{"compound": "MnCo2Al3", "space_group": "P4/mmm", "method": "r2SCAN", "remark": "doubtful", "lowest optical phonon at the zone centre (negative if imaginary) [cm⁻¹]": 165.9}
{"compound": "YbCs2Cl4", "space_group": "I4/mmm", "system": "at a pressure of 3 GPa", "method": "r2SCAN", "lowest optical phonon at the zone centre (negative if imaginary) [cm⁻¹]": 46.06}
{"compound": "InBiSb2S6", "space_group": "Cm", "system": "at a pressure of 8 GPa", "method": "HSE06+D3(BJ)", "lowest optical phonon at the zone centre (negative if imaginary) [cm⁻¹]": 61.70}
{"compound": "BF2", "space_group": "P21/c", "system": "at 2 GPa", "method": "HSE06+D3", "remark": "doubtful: it relaxed to a cell whose proportions differ from the given one's by over 8%", "lowest optical phonon at the zone centre (negative if imaginary) [cm⁻¹]": 58.54}
{"compound": "Zn2SnBe2Te5", "space_group": "Imm2", "method": "MACE-MPA-0 (machine-learned potential)", "lowest optical phonon at the zone centre (negative if imaginary) [cm⁻¹]": 16.22}
{"compound": "ordered MgSn0.5Si0.5P2", "space_group": "I-4", "method": "PBEsol", "lowest optical phonon at the zone centre (negative if imaginary) [cm⁻¹]": 96.63, "mean electronic relative permittivity": 9.150, "mean lattice thermal conductivity at 300 K [W/(m K)]": 12.39, "lattice thermal conductivity across the c axis at 300 K [W/(m K)]": 12.51, "lattice thermal conductivity along the c axis at 300 K [W/(m K)]": 12.17, "mean lattice thermal conductivity at 300 K with a single isotope of each element [W/(m K)]": 12.84}
{"compound": "ordered Cd0.2Hg0.8Se0.6Te0.4", "space_group": "Imm2", "system": "biaxially strained by +1.6% in the (001) plane, cell otherwise fixed", "method": "PBEsol", "lowest optical phonon at the zone centre (negative if imaginary) [cm⁻¹]": 19.84}
{"compound": "In4BiSb2Se", "space_group": "I-42m", "system": "+2% biaxial strain in the (100) plane, other dimensions held", "method": "PBEsol", "lowest optical phonon at the zone centre (negative if imaginary) [cm⁻¹]": 33.77}
{"compound": "Au2BaP4", "space_group": "I4/mmm", "method": "PET-OMat-S (machine-learned potential)", "lowest optical phonon at the zone centre (negative if imaginary) [cm⁻¹]": 30.47}
{"compound": "InTi2C", "space_group": "R3m", "system": "on the lattice of MgTi2C", "method": "r2SCAN", "lowest optical phonon at the zone centre (negative if imaginary) [cm⁻¹]": 79.34}
{"compound": "FeCeGe3", "space_group": "I4mm", "system": "at a pressure of 2.5 GPa", "method": "PET-OMat-S (machine-learned potential)", "lowest optical phonon at the zone centre (negative if imaginary) [cm⁻¹]": 103.7}
{"compound": "Ba4SbICl4", "space_group": "Cm", "method": "r2SCAN", "lowest optical phonon at the zone centre (negative if imaginary) [cm⁻¹]": 38.74, "mean electronic relative permittivity": 3.865, "long-wavelength refractive index (mean over directions)": 1.966}